First-principles data

- amorphous SiO2 with 4.1 OH per nm², band of the O-H stretch of weakly hydrogen-bonded OH bonded to Si (one mode per cell), 1.5 nm² cell: rev-vdW-DF2 (remark: one small patch, and a learned potential made the glass) avg. bond length (stretching bonds) 0.977 angstrom
- Si(110) covered with hydrogen except at the reacting site, band of the Si-Cl stretch of Cl bonded to Si (mixed with the motion of the slab's own bonds; one mode per cell) at the reacting site after the step SiH3Cl(g) → SiH3* + Cl* (at two bonded surface atoms (bare Si and bare Si)), in-plane cell area of 1.3 nm²: rev-vdW-DF2 (remark: the product may have lower forms) avg. bond length (stretching bonds) 2.110 angstrom